DFT results

BiYO₄ in P2/c
functional: DFT (r2SCAN)
a-axis lattice constant: 5.253 Å
lattice constant b: 5.510 Å
lattice parameter c: 5.468 Å
crystallographic density Dx: 7.617 g cm⁻³
mean nearest-neighbour distance: 2.091 Å
conventional-cell β: 94.48 degrees

Nb₅Ge(010) surface in Cmmm, d_slab = 13.5 Å
functional: DFT (r2SCAN)
mean nearest-neighbour distance: 2.779 Å
film thickness t from the outermost nuclear positions: 11.21 Å
shortest interatomic distance: 2.755 Å

Ta6CrAlC4 in P-6m2, neutral Cr vacancy, 48-atom cell, from the pure elements
functional: DFT (r2SCAN)
ΔEf: 0.28 eV

ZnPdF₆(11-20) surface in R-3, d_slab = 10.0 Å
functional: HISS
E_vac − E_VBM: 11.40 eV

PtHfSi₂(010) surface in Pmn2₁, d_slab = 17.1 Å
functional: r2SCAN+rVV10
remark: doubtful: it includes the strain energy of another functional's geometry
specific surface energy: 2.12 J/m2

C11b AlCr₂ in I4/mmm, Zn on the Cr site (Zn_Cr), sublattice concentration 1/18
functional: DFT (r2SCAN)
DOS within ~0.4 eV of EF: 0.688 states/eV per atom

Zn₂Rh₄TiMg in P4/mmm
functional: DFT (r2SCAN)
a-axis lattice constant: 4.269 Å
lattice parameter c: 6.082 Å

ZnCd₄S₄Se in Imm2
functional: PET-OMAD-S (machine-learned potential)
formation energy from the elements: -0.64 eV per atom